r²SCAN run on hexagonal Ti6RhSb2 (space group #189) finished: nearest neighbours (Ti–Rh) = 2.51 Å, nearest neighbours (Ti–Sb) = 2.82 Å